First-principles data

| crystal | space group | method | ΔEf [eV atom⁻¹] |
|---|---|---|---|
| Sc7Hf2 | P-31m | DFT (PBEsol) | 0.0 |